Formula & Symmetry & Case & Theory & Remark & Result \\
\hline
hydroxyl-terminated beta-Ga$_2$O$_3$ (010) surface carrying 5.8 OH/nm² at terminal sites and 5.8 OH/nm² at bridging sites & - & C atom (in C3H9Si; bonded to 3 H and Si; one of 3 alike) of reacted SiMe3Cl (split into C3H9Si (on O) and Cl (on Ga)), coverage 0.73 per nm² & r2SCAN ΔSCF on r2SCAN+rVV10 geometries & its lab check passed, but had no case like this; other products may be lower & core-level C 1s binding energy (from the vacuum level of the adsorbate-free surface, calibrated to one measured line) 289.39 eV \\
gaseous SbHCl & - & name: chlorohydridoantimony & G0W0@ωB97X-D3(BJ)//ωB97X-D3(BJ) & not checked against measurements & binding energy of occupied level 1 (counted from the highest, with levels of like energy grouped) 8.6 eV; binding energy of occupied level 2 (counted from the highest, with levels of like energy grouped) 10.4 eV; binding energy of occupied level 3 (counted from the highest, with levels of like energy grouped) 10.7 eV; binding energy of occupied level 4 (counted from the highest, with levels of like energy grouped) 11.8 eV; binding energy of occupied level 5 (counted from the highest, with levels of like energy grouped) 12.2 eV; binding energy of occupied level 6 (counted from the highest, with levels of like energy grouped) 13.2 eV \\
amorphous InGaZnO4 & - & O atom (neighbours Ga at 1.86 Å (which has 3 O), Ga at 1.88 Å (5 O), Zn at 1.92 Å (5 O); 2.76 Å from the defect) at an O vacancy holding one H (charge -1; as H on metal; the missing O was bonded to 1 In, 2 Ga and 1 Zn; nearest metals Ga at 1.5 Å, Zn at 1.7 Å, In at 2.4 Å, Ga at 2.5 Å and Ga at 2.9 Å) & r2SCAN ΔSCF & not checked against measurements; a learned potential made the glass; it may ionize in a larger cell; metals trap two of the electrons, and in HSE06 such forms are almost never as stable as charge +1; without the cell's charged background, about 0.2 eV higher per unit of positive charge & core-level O 1s binding-energy shift (relative to its element's mean in the defect-free film) -0.20 eV \\
GaP & - & silicon dopant on a gallium site next to a gallium vacancy, charge 0, Cs symmetry, local vibrational mode: the 2nd highest of 4 & r²SCAN & the ground state's spin is unsure & share of the mode's kinetic energy (on the defect's Si) 0.54; share of the mode's kinetic energy (on a P 2.30 Å from the defect's Si, the higher in share of 2 such) 0.20; share of the mode's kinetic energy (on a P 2.30 Å from the defect's Si, the lower in share of 2 such) 0.19; angle of the motion from a ⟨110⟩ direction (for the defect's Si) 1 degrees \\
gaseous SnMe3(GeH3) & - & name: (germyl)trimethyltin & binary-encounter-Bethe (BEB) theory on G0W0 levels//ωB97X-D3(BJ) & not checked against measurements & total electron-impact ionization cross section at 70 eV 19.2 Å²; total electron-impact ionization cross section at 100 eV 17.9 Å²; total electron-impact ionization cross section at 200 eV 13.5 Å²; total electron-impact ionization cross section at 500 eV 7.55 Å²; total electron-impact ionization cross section at 1000 eV 4.49 Å² \\
amorphous SiO$_2$ with a surface OH density of 4.1 nm⁻² & - & reaction O-H* + SiMe(NMe2)3 → O-SiMe(NMe2)2* + HNMe2 (first ligand exchange), 1.45 nm² cell & RPBE//r2SCAN+rVV10 & not checked against measurements; one patch of a glass that a learned potential made & adsorption energy before reaction (negative if bound) 0.11 eV; reaction energy (from the separated reactants to the separated products) -0.82 eV; reaction energy (from the separated reactants to the adsorbed products, before desorption) -0.66 eV; desorption energy of the gaseous product -0.17 eV \\
uncovered amorphous Al$_2$O$_3$ surface & - & one impact of a neutral 35 eV Ar atom, incident along the normal, aimed at a point 0.1 Å from the highest atom, which is O, on a line that passes 0.10 Å from O at the top and 1.49 Å from Al 0.5 Å below the top, slab at 0 K & r2SCAN+rVV10 on r2SCAN geometries & not checked against measurements; one trajectory, not a mean; a learned potential made the glass & lasting energy change (of the relaxed slab and whatever left it, at rest, over the untouched slab and the free projectile) 1.75 eV \\
a-In–Ga–Zn–O with cation ratio In:Ga:Zn = 1:1:2 & - & Ga atom (bonded to 4 O; 2.32 Å from the defect) at an O vacancy (charge +2; the missing O was bonded to 1 In, 1 Ga and 1 Zn; nearest metals In at 2.2 Å, Ga at 2.3 Å, Zn at 2.4 Å, Zn at 3.2 Å and Zn at 3.3 Å) & r²SCAN & not checked against measurements; a learned potential made the glass; without the cell's charged background, about 0.2 eV higher per unit of positive charge; with the core hole its sign may differ & initial-state Ga 1s binding-energy shift (relative to its element's mean in the defect-free film) 0.42 eV; initial-state Ga 1s binding-energy shift (relative to the same atom without the defect) 0.60 eV \\
MFM capacitor at V = 0 (film: Pca21 Hf$_{0.5}$Zr$_{0.5}$O$_2$ (001), both electrodes: Mo (110)) & - & 8 cation planes thick, ordered alloy, bcc Mo strained to fit the film, abrupt single-domain model, polarization counted from cubic fluorite, with 1 O removed for each outermost cation at its top interface, at the bottom electrode & PBEsol with a finer k-mesh on r2SCAN+rVV10 geometries & the same calculation in r2SCAN+rVV10 missed its lab check; includes any change in the interface's bonding & change in the electron barrier on polarization switching (pointing away from the electrode minus toward it) -0.20 eV \\
near-interface indium dangling bond (backed by two arsenic atoms and one oxygen atom) in a stack of Al$_2$O$_3$ on indium-terminated InAs(001) & - & 0.7 Å into the InAs from interface 2, the lower cation-terminated (001) face of InAs against Al2O3, total charge 0, reaction: In• + H2O → In-OH + H & HISS & one path at one site in one model; the released atom ends up bonded, not free; an end point may not be fully relaxed; not checked against measurements & energy of the transition state relative to the neutral dangling bond alone and H2O in the gas 1.91 eV \\
reaction SiI* + H* → HI* + Si* on Si-terminated TaSi2(10-12) precovered with 7.9 Si per nm² & - & 1.53 nm² cell & optB88-vdW//rev-vdW-DF2 & not checked against measurements; the surface itself rearranges & reaction energy (each species adsorbed separately) 1.06 eV \\
reactant complex of the gas-phase oxidative addition Rh(C2H4)(acac) + CH3OH → RhH(C2H4)(CH3O)(acac) & - & singlet; acac: acetylacetonate & PW6B95-D3(BJ)//ωB97X-D3(BJ) & not checked against measurements & enthalpy at 298 K relative to the separated reactants -95.1 kJ/mol \\
ordered PbZr$_{0.5}$Ti$_{0.5}$O$_3$ & R3m, no. 160 & palladium dopant on a zirconium site & DD-RSH-CAM & less sure for a partly filled d or f shell & transition level above valence band (0/-2) 1.44 eV; transition level below conduction band (0/-2) 2.97 eV; transition level above valence band (-2/-3) 2.54 eV; transition level below conduction band (-2/-3) 1.88 eV; transition level above valence band (-3/-4) 2.92 eV; transition level below conduction band (-3/-4) 1.50 eV \\
ordered Mg$_{0.5}$Zn$_{0.5}$Se & P$\bar{4}$m2, no. 115 & silicon dopant on a selenium site, an ordered alloy & HSE & the host's gap may be too narrow & transition level above valence band (+2/0) 1.10 eV; transition level below conduction band (+2/0) 1.84 eV; transition level above valence band (0/-1) 1.81 eV; transition level below conduction band (0/-1) 1.14 eV \\
bulk solid phase of HfF$_4$ & C2/c & etch reaction HfF4(s) + 2 THF(g) → HfF4(THF)2(g) & HSE06-D3(BJ)//r2SCAN+rVV10 & only r2SCAN+rVV10 has a lab check's verdict & overall reaction energy per atom removed 0.59 eV \\
amorphous In-Zn oxide (In:Zn = 1:3) & - & Zn atom (bonded to 4 O; 3.87 Å from the defect) at interstitial H (charge +1; as a hydroxyl; nearest metals Zn at 2.4 Å, Zn at 2.5 Å, Zn at 2.7 Å, In at 2.8 Å and Zn at 3.0 Å) & r²SCAN & such values missed their lab check; a learned potential made the glass; the sign means little, as η is near 1 & quadrupole coupling C_Q of ⁶⁷Zn -15.2 MHz; field-gradient asymmetry η 0.98 \\
gas-phase dissociative ionization e⁻ + Ga(NH2)(NHtBu)2 → Ga(NHtBu)2 + NH2⁺ + 2 e⁻ & - & - & ωB97M-V//ωB97X-D3(BJ) & not checked against measurements & thermochemical threshold energy at 0 K 14.90 eV \\
unpassivated W(110) surface & - & reaction TiCl3* → TiCl2* + Cl* (further dissociation; following TiCl4 → TiCl3* + Cl*; the grafted Ti is bonded to four W of the surface), 1.13 nm² cell & r2SCAN+rVV10 & the starting surface has a lower form & zero-point correction to the reaction energy 0.01 eV \\
Tb-doped polar orthorhombic Hf$_{0.5}$Zr$_{0.5}$O$_2$ (Pca2₁) with Tb on 6.25% of cation sites and charge-compensating vacancies on 1.56% of O sites & - & stress-free, one quasi-random Hf15Zr15Tb2O63 cell, uniform polarization reversal with the polar and spacer layers swapping roles & HSE06 on r2SCAN+rVV10 geometries & not checked against measurements & switching barrier 46.2 meV per formula unit \\
a-In–Ga–Zn–O with cation ratio In:Ga:Zn = 10:1:1 & - & O atom (neighbours Ga at 1.89 Å (which has 3 O), In at 2.14 Å (5 O), In at 2.29 Å (5 O), In at 2.29 Å (6 O); 2.27 Å from the defect) at an O vacancy (charge 0; the missing O was bonded to 2 In and 1 Ga; nearest metals Ga at 1.5 Å, In at 1.6 Å, In at 2.3 Å, In at 3.2 Å and In at 3.5 Å) & r2SCAN ΔSCF & not checked against measurements; a learned potential made the glass & core-level O 1s binding-energy shift (relative to its element's mean in the defect-free film) 0.66 eV \\
clean (0001) surface of β-Si$_3$N$_4$ & - & C atom (bonded to 3 C and N; C-C 1.53 Å, C-N 1.56 Å) of intact adsorbed SiH2(NHtBu)2, coverage 0.67 per nm² & HSE06 ΔSCF on r2SCAN+rVV10 geometries & its lab check passed, but had no case like this; the surface is metastable, as it has a lower form; partly dissociated, with a bond stretched by over 18%; at best metastable, as a reacted form is lower & core-level C 1s binding energy (from the vacuum level of the adsorbate-free surface, calibrated to one measured line) 292.19 eV \\
uncovered (0001) face of cobalt & - & C atom (in C6H6N; bonded to H and 2 C, and to 2 Co of the surface) of the adsorbed product of the step aniline → NHPh* + H* (aniline dissociates at a bond to H), coverage 1.19 per nm² & r2SCAN ΔSCF on r2SCAN+rVV10 geometries & not checked against measurements; the product may have lower forms & core-level C 1s binding-energy shift (relative to C bonded to H and 2 C in gaseous aniline, C-C 1.39 to 1.40 Å, after adding the adsorbate-free surface's work function) -0.15 eV; initial-state part of the C 1s shift (relative to C bonded to H and 2 C in gaseous aniline, C-C 1.39 to 1.40 Å, after adding the adsorbate-free surface's work function) 2.66 eV; final-state (screening) part of the C 1s shift (relative to C bonded to H and 2 C in gaseous aniline, C-C 1.39 to 1.40 Å, after adding the adsorbate-free surface's work function) -2.81 eV \\
SrTiO$_3$ with an amorphous structure & - & reaction Sr-O + NH3 → Sr-NH2 + H-O of one molecule with one Sr-O bond, at one 2.61 Å bond picked for a low product, with the attacked Sr bonded to 8 O, and the leaving O to 1 Ti and 3 Sr at angles of 87°, 104° and 159° to the bond, with the molecule beside it, before it reacts & r2SCAN+rVV10 & a learned potential made the glass; other bonds change too & Bader charge of the attacked Sr 1.61 e; Bader charge of the leaving O -1.29 e; Bader charge of the molecule's N -1.35 e; Bader charge of the transferred H 0.45 e \\
4H-SiC(000-1), with one H on each top C atom, after replacing 12.2 H per nm² by I & - & 0.98 nm² cell & r2SCAN+rVV10 & a rebuilt layer, which a real surface needn't reach; on the hexagonally stacked one of this polytype's two terraces & mean Bader charge before the modification (lifted surface Si bonded to 3 I of the added atoms) 2.91 e; mean Bader charge after the modification (lifted surface Si bonded to 3 I of the added atoms) 2.31 e; mean length of the intact back bonds to C before the modification (lifted surface Si bonded to 3 I of the added atoms) 1.873 Å; mean length of the intact back bonds to C after the modification (lifted surface Si bonded to 3 I of the added atoms) 1.730 Å \\
hydroxylated monoclinic ZrO2(-111), with 4.5 bridging OH per nm² & - & intact adsorbed 1,2,4-triazole, coverage 0.75 per nm² & r2SCAN on r2SCAN+rVV10 geometries & - & shift of the vacuum level by the adsorbate (relative to the adsorbate-free surface) -0.01 eV \\
glassy In$_2$O$_3$ & - & O atom (neighbours In at 2.17 Å (which has 6 O), In at 2.18 Å (6 O), In at 2.29 Å (6 O), In at 2.37 Å (6 O)), defect-free, quenched sample 5, 1 eV broadening, energy scale calibrated to ZnO's measured peak & r2SCAN with a full core hole & not checked against measurements; a learned potential made the glass & peak cross-section of the O K-edge absorption (1st of 2 peaks) 1.02 Mb; peak cross-section of the O K-edge absorption (2nd of 2 peaks) 0.93 Mb \\
GaN & - & iron dopant on a gallium site next to a scandium dopant on a gallium site, charge +1, spin 2, about C1 symmetry, nucleus: Ga with 4 N at 1.93 to 1.99 Å, 3.19 Å from the atom with the most spin & r2SCAN on HSE06 geometries & the isotropic part lacks core polarization; in a test radical the isotropic part was over 25% off the all-electron value & isotropic ⁶⁹Ga hyperfine coupling a 16.7 MHz; axial ⁶⁹Ga hyperfine coupling b (A∥ = a + 2b) 1.63 MHz \\
surface reaction AlI$_3$(ads) → AlI$_2$(ads) + I(ads) on Al/Rh-terminated RhAl(110) with 15.8 Rh adatoms per nm² & - & 1.01 nm² cell & RPBE//rev-vdW-DF2 & the surface itself rearranges & energy of the transition state relative to the gas-phase reactant -2.90 eV \\
a Ga vacancy near the interface of Al2O3 on As-terminated In0.5Ga0.5As(001) & - & 2.4 Å into the In0.5Ga0.5As from interface 1, the upper As-terminated (001) face of In0.5Ga0.5As against Al2O3, at a site bonded to 4 As, Fermi level at the VBM of In0.5Ga0.5As, against α-Ga & HISS & one site in one model; includes a wider rearrangement of the stack; not converged with the cell's size; a lower state of another sort isn't counted; a hybrid's energy for a metal is a doubtful reference; not checked against measurements & formation energy (charge 0) 2.77 eV \\
HCHO on MeCp-covered Ru(0001) (MeCp coverage 1.9 nm⁻²) & - & 1.59 nm² cell & RPBE//rev-vdW-DF2 & the same calculation in rev-vdW-DF2 missed its lab check on clean surfaces; the clean surface's cell may differ in width & change in adsorption energy from the clean surface (positive if weaker) 0.07 eV \\
amorphous oxide of In and Zn in the atomic ratio 2:1 & - & O atom (neighbours In at 2.17 Å (which has 6 O), In at 2.20 Å (3 O), In at 2.23 Å (6 O), In at 2.34 Å (6 O); 3.5 Å from the defect) at an O vacancy (charge 0; the missing O was bonded to 3 In; nearest metals In at 1.7 Å, In at 1.8 Å, In at 2.8 Å, In at 3.3 Å and In at 3.7 Å), 1 eV broadening, energy scale calibrated to ZnO's measured peak & r2SCAN with half a core hole & such values missed their lab check; a learned potential made the glass & onset of the O K-edge absorption (where the cross-section reaches 0.25 Mb) 530.52 eV; centroid of the O K-edge absorption (over 528 to 548 eV) 538.02 eV; peak energy of the O K-edge absorption (1st of 2 peaks) 533.3 eV; peak energy of the O K-edge absorption (2nd of 2 peaks) 538.4 eV \\
bare MgO(100) & - & ligand transfer O* + PCl3 → O-PCl2* + Cl*, which hands Cl to a top Mg atom (originally bonded to 5 O), 1.41 nm² cell & rev-vdW-DF2//r2SCAN+rVV10 & not checked against measurements; a higher saddle may lie on the way; the saddle covers only a later part of the step; the saddle may be that of another motion & activation barrier (from the adsorbed state) 0.59 eV; transition-state energy (relative to the separated reactants) -0.76 eV \\